Computed values

Crystal, Symmetry, Case, Method, Remark, Result
lutetium oxide (100)/4H silicon carbide (112̄0) interface, -, -, r2SCAN+rVV10 with HSE06 band edges, -, valence band offset Ev(Lu₂O₃) − Ev(SiC) -1.75 eV; conduction band offset Ec(Lu₂O₃) − Ec(SiC) 0.823 eV
"I41/amd TiO2(101) on Cmcm Gd3NbO7(100), fit 2", -, -, r2SCAN+rVV10 with HSE06 band edges, 4f levels left out, valence band offset Ev(TiO₂) − Ev(Gd₃NbO₇) -0.500 eV; conduction band offset Ec(TiO₂) − Ec(Gd₃NbO₇) -1.17 eV
Ba₂Nb₅O₉(001) on indium nitride (112̄0), -, -, r2SCAN+rVV10, this method failed a lab check: work of separation, interface separation energy 1.96 J m⁻²
Sr₄PbTi₃O₁₂, No. 8, -, DFT-r2SCAN, -, compression modulus 144 GPa
Ca₂HfGeO₆, No. 14, start: r²SCAN, GW (G₀W₀@r2SCAN), -, theoretical VBM–CBM gap 7.1 eV
monolayer platinum diselenide stacked on monolayer platinum disulfide, -, -, r2SCAN+rVV10 with HSE06 band edges, this method failed a lab check: barrier for holes, valence band offset Ev(PtS₂) − Ev(PtSe₂) -0.990 eV
neodymium monosulfide (100) on lanthanum monoselenide (100), -, -, r2SCAN+rVV10, -, interface separation energy 0.704 J m⁻²; d_min (film–substrate) 2.97 Å; contact potential difference 0.0969 eV
Tl₃Sr₂YO₈, No. 26, -, DFT-r2SCAN, -, theoretical VBM–CBM gap 1.1 eV
sodium fluoride (100) on indium niobate (010), -, -, r2SCAN+rVV10, -, interface separation energy 0.597 J m⁻²; d_min (film–substrate) 2.26 Å; interface dipole barrier -1.82 eV
hexagonal cobalt(0001) on rhombohedral molybdenum disulfide (0001), -, -, r2SCAN+rVV10, -, d_min (film–substrate) 2.17 Å; interface dipole barrier 0.316 eV
P42/mnm ZnF2(100) on Cmc21 Sr2Nb2O7(010), -, -, r2SCAN+rVV10 with HSE06 band edges, -, valence band offset Ev(ZnF₂) − Ev(Sr₂Nb₂O₇) -1.81 eV; conduction band offset Ec(ZnF₂) − Ec(Sr₂Nb₂O₇) 0.294 eV
orthorhombic strontium zirconate (010) on strontium titanate (110), -, -, r2SCAN+rVV10, -, interface separation energy 1.50 J m⁻²; d_min (film–substrate) 1.84 Å; interface dipole barrier -0.316 eV
calcium oxide (100) on silver indium oxide (011̄2), -, -, r2SCAN+rVV10, -, interface separation energy 1.43 J m⁻²; d_min (film–substrate) 2.25 Å; interface dipole barrier -1.83 eV
Ta₃Re₃Co₂B, No. 189, -, DFT-r2SCAN, -, theoretical VBM–CBM gap 0.0 eV
"titanium trialuminide (001) on sodium chloride (100), fit 2", -, -, r2SCAN+rVV10, -, d_min (film–substrate) 3.00 Å; interface dipole barrier 1.10 eV
P63/mmc Ru(10-10) on Pnma MoO3(100), -, -, r2SCAN+rVV10, -, d_min (film–substrate) 1.89 Å; interface dipole barrier -1.79 eV
P-3m1 SnSe2(0001) on R-3m Bi2Te3(0001), -, -, r2SCAN+rVV10 with HSE06 band edges, -, valence band offset Ev(SnSe₂) − Ev(Bi₂Te₃) -0.830 eV; conduction band offset Ec(SnSe₂) − Ec(Bi₂Te₃) 0.177 eV
Y₄C₅(110) on silicon(111), -, -, r2SCAN+rVV10, this method failed a lab check: work of separation, interface separation energy 2.57 J m⁻²
Mn₄Fe₃B₄, No. 115, -, DFT-r2SCAN, -, net magnetization 1.5 μ_B/atom
"Fm-3m Ni(100) on R-3c InF3(10-14), fit 2", -, -, r2SCAN+rVV10, this method failed a lab check: work of separation, interface separation energy 1.81 J m⁻²
ordered Ga₀.₂₅Al₀.₇₅N, No. 215, -, DD-RSH-CAM with spin-orbit coupling, -, theoretical minimum direct energy gap less the fundamental gap with the dielectric-dependent range-separated hybrid DD-RSH-CAM 0.00 eV
TiTaVCr3, R3m, -, DFT-r2SCAN, -, atomic volume 14 Å3/atom
Ba₅Ta₄O₁₅(0001) on aluminum arsenate (0001), -, -, r2SCAN+rVV10, -, interface separation energy 1.58 J m⁻²; d_min (film–substrate) 1.76 Å; interface dipole barrier -2.53 eV
monolayer ZrSe2 on TaS2, -, -, r2SCAN+rVV10, -, work of adhesion W_adh for rigid separation 0.267 J m⁻²; interlayer distance 3.31 Å; work function Φ of the contact 6.13 eV; shift of the vacuum level caused by the 2D overlayer -0.179 eV
monolayer MoSSe (Se side down) on TiS2, -, -, r2SCAN+rVV10, -, work of adhesion W_adh for rigid separation 0.293 J m⁻²; interlayer distance 3.37 Å; work function Φ of the contact 5.95 eV; shift of the vacuum level caused by the 2D overlayer 0.188 eV
ZnGaHfN3, Cc, -, DFT-PBEsol, -, shear modulus G 59 GPa; elastic modulus (E) 157 GPa
hafnium diselenide (0001) on Ba₅Ta₄O₁₅(0001), -, -, r2SCAN+rVV10, -, interface separation energy 0.307 J m⁻²; d_min (film–substrate) 3.29 Å; interface dipole barrier 0.336 eV
vanadium pentoxide (001)/strontium fluoride (111) interface, -, -, r2SCAN+rVV10 with HSE06 band edges, -, valence band offset Ev(V₂O₅) − Ev(SrF₂) -0.626 eV; conduction band offset Ec(V₂O₅) − Ec(SrF₂) -6.86 eV
P63mc GaN(10-10) on Pnma YFeO3(110), -, -, r2SCAN+rVV10 with HSE06 band edges, -, valence band offset Ev(GaN) − Ev(YFeO₃) 0.826 eV; conduction band offset Ec(GaN) − Ec(YFeO₃) 0.395 eV
Pa-3 CuS2(100) on Fm-3m CaTe(100), -, -, r2SCAN+rVV10, -, d_min (film–substrate) 2.95 Å; interface dipole barrier 0.580 eV
"gold(111) on mercuric fluoride (111), fit 2", -, -, r2SCAN+rVV10, -, d_min (film–substrate) 2.38 Å; interface dipole barrier -1.06 eV
"lithium chloride (100) on barium tungstate (101), fit 2", -, -, r2SCAN+rVV10, -, interface separation energy 0.421 J m⁻²; d_min (film–substrate) 1.94 Å; interface dipole barrier 1.61 eV